{"compound": "interstitial hydrogen near the interface between amorphous HfO2 and the underlying amorphous In3GaZn2O8", "system": "distance to interface 2 = 5.6 Å, in a-HfO2, local coordination 1 Hf + 1 O at q = +1, 2 Hf at q = -1", "method": "hybrid DFT (HSE06)", "remark": "one site in one model; shallow levels aren't counted", "stable charge state q for any EF in the a-In3GaZn2O8 gap [e]": 1}
{"compound": "interstitial hydrogen near the interface between amorphous Al2O3 and the underlying amorphous In3GaZn2O8", "system": "amorphous In3GaZn2O8 layer, 5.3 Å away from interface 1, bonded to 1 oxygen when the charge is +1, and to 1 indium and 1 zinc when it is -1", "method": "hybrid DFT (HSE06)", "remark": "one site in one model; shallow levels aren't counted", "stable charge state q for any EF in the a-In3GaZn2O8 gap [e]": 1}